DFT results

formula  space group  system  functional  remark  result
MnAu2Cl8  C2/c  197Au Mössbauer spectrum  r²SCAN+rVV10  -  quadrupole splitting (Au) -0.42 mm/s; field gradient Vzz (Au) -3.48 ×10²¹ V/m²; field gradient's asymmetry (Au) 0.95
Cr2Co21B6  Fm-3m  -  r2SCAN  -  bulk over shear modulus 2.53
CrCoNi2  I-4m2  -  r²SCAN + SOC  -  magnetic anisotropy constant 0.31 MJ/m³; magnetic anisotropy energy 0.042 meV per magnetic atom
SrWON2  P1  Mn at the W position, position 1a, x/a = 0.1, y/b = 0.16, z/c = 0.61  r²SCAN with HSE06 band edges  further charges may be stable  transition level above valence band (+1/-1) 0.48 eV
AgGeSbO5  C2/c  Sb on Ge's site, in the growth that favours it most  r²SCAN with HSE06 band edges  further charges may be stable  formation energy with Fermi level at valence band top (charge +1) -0.33 eV; formation energy with Fermi level at valence band top (charge -1) 3.73 eV
Cu2MoTe4  I-42m  -  HSE06 + SOC  -  undoped conductivity over relaxation time (a, 600 K) 0.0078 ×10¹⁸ per Ω m s; undoped conductivity over relaxation time (a, 900 K) 0.16 ×10¹⁸ per Ω m s; undoped conductivity over relaxation time (c, 600 K) 0.0042 ×10¹⁸ per Ω m s; undoped conductivity over relaxation time (c, 900 K) 0.073 ×10¹⁸ per Ω m s
ZnBr2  I41/acd  interstitial Cu  HSE06  -  transition level below conduction band (+1/-1) 0.92 eV
W2Pd3Pt  Pmm2  -  r2SCAN  -  field gradient Vzz (Pt) -3.86 ×10²¹ V/m²; field gradient's asymmetry (Pt) 0.81
Cr(O2)F2  C2/m  -  HSE06  -  calculated band gap 2.7 eV
MgFe2(PO4)2(OH)2·8H2O  P-1  -  r²SCAN + SOC  -  magnetic anisotropy constant 0.044 MJ/m³; magnetic anisotropy energy 0.048 meV per magnetic atom
Hf3Mn4P4  Immm  -  r2SCAN  -  Curie Weiss temperature 198 K
benitoite-type TlGe3TaO9  -  T = 300 K  r2SCAN  -  lattice thermal conductivity within one 100 nm grain (c) 1.4 W/(m K)
Ta2Co2Zn  P4/mbm  -  r²SCAN + SOC  -  magnetic anisotropy constant 0.016 MJ/m³; magnetic anisotropy energy 0.0035 meV per magnetic atom
AuIn  Cmcm  -  r2SCAN  -  field gradient Vzz (Au) 14.7 ×10²¹ V/m²; field gradient's asymmetry (Au) 0.04; quadrupole coupling size (Au) 195 MHz; highest NQR line (Au) 97.3 MHz
Fe3Pd12Al  P4/mmm  -  r²SCAN + SOC  -  magnetic anisotropy constant -0.050 MJ/m³; magnetic anisotropy energy -0.024 meV per magnetic atom
BaAg2GeSe3S  P1  -  r²SCAN+rVV10  -  rms displacement along one axis at 298 K (Ag) 0.176 Å; rms displacement along one axis at 298 K (Ba) 0.118 Å; rms displacement along one axis at 298 K (Ge) 0.103 Å; rms displacement along one axis at 298 K (Se) 0.117 Å; rms displacement along one axis at 298 K (S) 0.119 Å